DFT results

PBEsol run on AlB2-type ZrB2 (P6/mmm) finished: density of electronic states g(E) within roughly 0.2 eV on either side of the Fermi level = 0.098 states/eV per atom, orientationally averaged unscreened plasma frequency = 4.424 eV, unscreened plasma energy in the basal plane = 4.496 eV, Drude ħω_p (c-axis component) = 4.276 eV, orientation-averaged ρλ product = 23.05 10⁻¹⁶ Ω m², (ρλ)_ab = 22.24 10⁻¹⁶ Ω m²